Cr₂Sr₃S₈ (space group R-3m) by HSE06 => calculated band gap 0.00 eV
CuPt₁₂Fe₃ (space group P4/mmm) by r2SCAN+rVV10 (remark: not the ground state) => average volume per atom 14.4 Å³/atom
tantalum(V) oxide (space group Pnma) by r2SCAN => median optical transition energy 7.816 eV
NiCa₂O₃Br (space group P4/nmm) by r2SCAN+D3(BJ) => average volume per atom 14.6 Å³/atom
Nb₂SrSe₆ (space group P-31m) by LDA => electron effective mass 0.65 mₑ
NbCuO₃ (space group R-3) by HSE06 => calculated band gap 2.37 eV; vs experiment: NbCuO3 (phase not stated): band gap = 2.0 eV (approximate)
Ni₂PdRhGe₂ (space group P4mm) by PBEsol => electronic density of states near the Fermi level (within about 0.2 eV) 0.393 states/eV per atom
SnCuLiTe₃ (space group P2₁/m) by SOGGA => calculated band gap 0.00 eV
SnHf₃S₅Se₃ (space group P3m1) by evGW0@r2SCAN => calculated Eg^dir 1.937 eV
Cu₄Fe₂SeS₃ (space group Cm) by PBEsol => formation energy per atom -0.24 eV per atom
Cd5HgS5Te (space group P3m1) by SevenNet-0+D3(BJ) (machine-learned potential) => formation energy per atom -0.53 eV per atom
ZrY₂C₃ (space group P-3m1) by PBEsol => formation energy per atom -0.31 eV per atom